## Si0.5Ge0.5(100)-(2×1) surface, each dimer atom capped by one H, etch step (*Ge)2(*SiH)GeH + HF(g) → (*Ge)2(*SiH)GeF + H2(g) (HF replacing H), 1.22 nm² cell
transition-state theory on ωB97M-V//r2SCAN+rVV10 results
remark: r2SCAN+rVV10 missed its lab check on barriers; a lower path may exist; one random arrangement of the alloy
log10 of the reaction rate per free site (s⁻¹) from the gas at 1 Torr and 25 °C: -20.4
log10 of the reaction rate per free site (s⁻¹) from the gas at 1 Torr and 250 °C: -10.0
log10 of the reaction rate per free site (s⁻¹) from the gas at 1 Torr and 600 °C: -4.4
log10 k (k in s⁻¹) at 25 °C, starting from the adsorbed state: -14.6
log10 k (k in s⁻¹) at 250 °C, starting from the adsorbed state: -3.0

## α-cristobalite SiO2(101) with 4.9 single silanols per nm², etch step (*O)3Si(CH3) + H2O(g) → (*O)2Si(CH3)(OH) + *OH (H2O breaking the Si-O back bond), 1.63 nm² cell
transition-state theory on HSE06-D3(BJ)//r2SCAN+rVV10 with a ωB97M-V cluster correction results
remark: r2SCAN+rVV10 missed its lab check on barriers
log10 of the reaction rate per free site in s⁻¹ from the gas phase at 1 Torr and 25 °C: -24.0
log10 of the reaction rate per free site in s⁻¹ from the gas phase at 1 Torr and 250 °C: -12.9
log10 of the reaction rate per free site in s⁻¹ from the gas phase at 1 Torr and 600 °C: -6.8
log₁₀ of the surface reaction rate constant k (s⁻¹) from the adsorbed state at 25 °C: -22.5
log₁₀ of the surface reaction rate constant k (s⁻¹) from the adsorbed state at 250 °C: -7.9
log₁₀ of the surface reaction rate constant k (s⁻¹) from the adsorbed state at 600 °C: -0.1

## fluorine-passivated Si(100)-2×1 surface with one fluorine atom on each dimer atom, etch step Cl2(g) → Cl (on a further Si) + Cl (on a further Si), with the surface's Si-Si parted (the first reaction of Cl2 near the Si-Si back bond of (*Si)SiF3; once the site has reacted with 2 F2), 1.18 nm² cell
transition-state theory on HSE06-D3(BJ)//r2SCAN+rVV10 with a ωB97M-V cluster correction results
remark: r2SCAN+rVV10 missed its lab check on barriers; a lower path may exist; another bond may react more easily
log10 of the reaction rate per free site in s⁻¹ from the gas phase at 1 Torr and 25 °C: -8.4
log10 of the reaction rate per free site in s⁻¹ from the gas phase at 1 Torr and 250 °C: -3.8
log10 of the reaction rate per free site in s⁻¹ from the gas phase at 1 Torr and 600 °C: -1.2
log₁₀ of the surface reaction rate constant k (s⁻¹) from the adsorbed state at 25 °C: -2.0
log₁₀ of the surface reaction rate constant k (s⁻¹) from the adsorbed state at 250 °C: 3.9

## hydrogen-passivated Ge(100)-2×1 surface with one hydrogen atom on each dimer atom, etch step (*Ge)2(*GeH)GeH + HF(g) → (*Ge)2(*GeH)GeF + H2(g) (HF replacing H), 1.28 nm² cell
transition-state theory on rev-vdW-DF2//r2SCAN+rVV10 results
remark: r2SCAN+rVV10 missed its lab check on barriers
log10 of the reaction rate per free site in s⁻¹ from the gas phase at 1 Torr and 25 °C: -13.7
log10 of the reaction rate per free site in s⁻¹ from the gas phase at 1 Torr and 250 °C: -6.2
log10 of the reaction rate per free site in s⁻¹ from the gas phase at 1 Torr and 600 °C: -2.1
log₁₀ of the surface reaction rate constant k (s⁻¹) from the adsorbed state at 25 °C: -7.8
log₁₀ of the surface reaction rate constant k (s⁻¹) from the adsorbed state at 250 °C: 0.9

## (0001)-oriented β-Si3N4 covered by OH and NH species at respective areal densities of 6.0 and 6.0 per nm², etch step (*N)2(*NH)Si(OH) + HCl(g) → (*N)(*NH)SiCl(OH) + *NH (HCl breaking the Si-N back bond (to *N)), 1.50 nm² cell
transition-state theory on RPBE//r2SCAN+rVV10 results
remark: r2SCAN+rVV10 missed its lab check on barriers; the surface is metastable, as it has a lower form
log10 of the reaction rate per free site in s⁻¹ from the gas phase at 1 Torr and 25 °C: -59.2
log10 of the reaction rate per free site in s⁻¹ from the gas phase at 1 Torr and 250 °C: -32.8
log10 of the reaction rate per free site in s⁻¹ from the gas phase at 1 Torr and 600 °C: -18.7